Computed values

[r2SCAN] Li2GeF6 [P321]: rms displacement along one axis at 298 K (Li) = 0.131 Å, rms displacement along one axis at 298 K (Ge) = 0.084 Å, rms displacement along one axis at 298 K (F) = 0.109 Å
[r2SCAN] beta-Li2SO4: rms displacement along one axis at 298 K (Li) = 0.124 Å, rms displacement along one axis at 298 K (S) = 0.094 Å, rms displacement along one axis at 298 K (O) = 0.123 Å
[r2SCAN] HfFeSi [Pnma]: rms displacement along one axis at 298 K (Hf) = 0.058 Å, rms displacement along one axis at 298 K (Fe) = 0.065 Å, rms displacement along one axis at 298 K (Si) = 0.064 Å
[r2SCAN] Sr3NF3 [Pm-3m]: rms displacement along one axis at 298 K (Sr) = 0.092 Å, rms displacement along one axis at 298 K (N) = 0.084 Å, rms displacement along one axis at 298 K (F) = 0.124 Å
[r2SCAN] Cs2B12H12 [Fm-3]: rms displacement along one axis at 298 K (Cs) = 0.170 Å, rms displacement along one axis at 298 K (B) = 0.157 Å, rms displacement along one axis at 298 K (H) = 0.210 Å
[r2SCAN] sillimanite (Al2SiO5) [Pnma]: rms displacement along one axis at 298 K (Al) = 0.060 Å, rms displacement along one axis at 298 K (Si) = 0.057 Å, rms displacement along one axis at 298 K (O) = 0.075 Å
[r2SCAN] Ca2MgAsP [Cmc21]: rms displacement along one axis at 298 K (Ca) = 0.104 Å, rms displacement along one axis at 298 K (Mg) = 0.096 Å, rms displacement along one axis at 298 K (As) = 0.088 Å, rms displacement along one axis at 298 K (P) = 0.095 Å
[r2SCAN] NdAlGe2O7 [P2_1/c]: rms displacement along one axis at 298 K (Nd) = 0.064 Å, rms displacement along one axis at 298 K (Al) = 0.066 Å, rms displacement along one axis at 298 K (Ge) = 0.061 Å, rms displacement along one axis at 298 K (O) = 0.085 Å
[r2SCAN+rVV10] DyCo(CN)6·4H2O [Cmcm]: rms displacement along one axis at 298 K (Dy) = 0.091 Å, rms displacement along one axis at 298 K (Co) = 0.090 Å, rms displacement along one axis at 298 K (C) = 0.115 Å, rms displacement along one axis at 298 K (O) = 0.164 Å, rms displacement along one axis at 298 K (N) = 0.149 Å, rms displacement along one axis at 298 K (H) = 0.223 Å
[r2SCAN] Fe3Ni4 [Immm]: rms displacement along one axis at 298 K (Fe) = 0.070 Å, rms displacement along one axis at 298 K (Ni) = 0.070 Å
[r2SCAN+rVV10] Tl3BSe3 [P2_1/m]: rms displacement along one axis at 298 K (Tl) = 0.193 Å, rms displacement along one axis at 298 K (B) = 0.148 Å, rms displacement along one axis at 298 K (Se) = 0.171 Å
[r2SCAN+rVV10] Cu2CdSnTe3Se [Cm]: rms displacement along one axis at 298 K (Cu) = 0.144 Å, rms displacement along one axis at 298 K (Cd) = 0.140 Å, rms displacement along one axis at 298 K (Sn) = 0.113 Å, rms displacement along one axis at 298 K (Te) = 0.117 Å, rms displacement along one axis at 298 K (Se) = 0.117 Å
[r2SCAN] CaAlSiO4F [C2/c]: rms displacement along one axis at 298 K (Ca) = 0.090 Å, rms displacement along one axis at 298 K (Al) = 0.060 Å, rms displacement along one axis at 298 K (Si) = 0.056 Å, rms displacement along one axis at 298 K (O) = 0.074 Å, rms displacement along one axis at 298 K (F) = 0.078 Å
[r2SCAN] Sm(SeO3)Cl [Pnma]: rms displacement along one axis at 298 K (Sm) = 0.095 Å, rms displacement along one axis at 298 K (Se) = 0.105 Å, rms displacement along one axis at 298 K (Cl) = 0.167 Å, rms displacement along one axis at 298 K (O) = 0.134 Å
[r2SCAN] half-Heusler HoNiSb: rms displacement along one axis at 298 K (Ho) = 0.070 Å, rms displacement along one axis at 298 K (Ni) = 0.081 Å, rms displacement along one axis at 298 K (Sb) = 0.068 Å
[r2SCAN+rVV10] Ba2Cu2ZrSe5 [C2/m]: rms displacement along one axis at 298 K (Ba) = 0.110 Å, rms displacement along one axis at 298 K (Cu) = 0.122 Å, rms displacement along one axis at 298 K (Zr) = 0.102 Å, rms displacement along one axis at 298 K (Se) = 0.097 Å